DFT results

According to harmonic transition-state theory on r2SCAN+rVV10//rev-vdW-DF2, the reaction CH3OH* → CH2OH* + H* on Mo(321) precovered with 3.0 (CH3)3CN per nm² (1.67 nm² cell) (remark: the same calculation in rev-vdW-DF2 missed its lab check on clean surfaces' barriers; the layer has a lower arrangement that the search missed; the layer rearranges into a higher form than its reference, and a lower one may exist; the search may have missed a lower arrangement of the layer; any barrier to entering the layer is left out) has a decadic logarithm of the reactive sticking coefficient at 300 °C in the absence of blocking by the layer of -2.2.

According to harmonic transition-state theory on optB88-vdW//rev-vdW-DF2, the reaction SiH3Cl* → SiH2Cl* + H* on Si-terminated tetragonal WSi2(112) precovered with 8.0 Cl per nm² (1.24 nm² cell) (remark: the same calculation in rev-vdW-DF2 missed its lab check on clean surfaces' barriers; the layer has a lower arrangement that the search missed; the surface itself rearranges; the layer rearranges into a higher form than its reference, and a lower one may exist; may include a further rebuilding of the surface) has a decadic logarithm of the reactive sticking coefficient at 300 °C in the absence of blocking by the layer of -13.0.

At the harmonic transition-state theory on RPBE//rev-vdW-DF2 level, the reaction SiH(CH3)3* → Si(CH3)3* + H* on Ru(0001) precovered with 1.3 hfac per nm² (1.59 nm² cell, hfac: hexafluoroacetylacetonate) (remark: any barrier to entering the layer is left out; no saddle was found on the path; may be too fast, as any rise to the separated fragments isn't counted) shows a decadic logarithm of the reactive sticking coefficient at 300 °C in the absence of blocking by the layer of -4.7.

At the harmonic transition-state theory on r2SCAN+rVV10//rev-vdW-DF2 level, the dissociation of adsorbed HCOOH into adsorbed HCO and adsorbed OH on Ir(111) bearing 3.1 acetylacetonate ligands per nm² (1.61 nm² cell, acac: acetylacetonate) (remark: the same calculation in rev-vdW-DF2 missed its lab check on clean surfaces' barriers; the layer has a lower arrangement that the search missed; counts from the reactant's rearranged layer; the top may be too high, as its layer is in a higher form than the reactant's; the search may have missed a lower arrangement of the layer; any barrier to entering the layer is left out) shows a decadic logarithm of the reactive sticking coefficient at 300 °C in the absence of blocking by the layer of -3.7.

At the harmonic transition-state theory on r2SCAN+rVV10//rev-vdW-DF2 level, the reaction Ti(N(CH3)2)4* → Ti(N(CH3)2)3* + N(CH3)2* on Si-terminated C54-TiSi2(111) precovered with 7.7 CH3 per nm² (supercell area of 1.82 nm²) (remark: the same calculation in rev-vdW-DF2 missed its lab check on clean surfaces' barriers; the barrier may be too high, as the path starts above the reactants' lowest state; the surface itself rearranges; the layer rearranges into a higher form than its reference, and a lower one may exist; may be too fast, as any rise to the separated fragments isn't counted) shows a decadic logarithm of the reactive sticking coefficient at 300 °C in the absence of blocking by the layer of -24.6.

According to harmonic transition-state theory on RPBE//rev-vdW-DF2, the reaction Pt(CH3)2(CO)2* → Pt(CH3)(CO)2* + CH3* on Si-terminated PtSi(011) (axes b < a < c) precovered with 3.8 CH3 per nm² (supercell area of 1.58 nm²) (remark: may be too fast, as any rise to the separated fragments isn't counted) has a decadic logarithm of the reactive sticking coefficient at 300 °C in the absence of blocking by the layer of -12.1.

According to harmonic transition-state theory on optB88-vdW//rev-vdW-DF2, the reaction Si2H6* → 2 SiH3* on Rh(111) precovered with 2.5 Me-amd per nm² (1.57 nm² cell, Me-amd: N,N'-dimethylacetamidinate) (remark: the same calculation in rev-vdW-DF2 missed its lab check on clean surfaces' barriers; the path may rise further; only an estimate, as no saddle converged; further bonds break past the saddle) has a decadic logarithm of the reactive sticking coefficient at 300 °C in the absence of blocking by the layer of -0.7.

At the harmonic transition-state theory on RPBE//rev-vdW-DF2 level, the reaction Si3H8* → SiH3SiH2* + SiH3* on Si-terminated MnP-type RhSi(011) (axes b < a < c) precovered with 4.4 PF3 per nm² (supercell area of 1.58 nm²) (remark: only an estimate, as no saddle converged) shows a decadic logarithm of the reactive sticking coefficient at 300 °C in the absence of blocking by the layer of -19.9.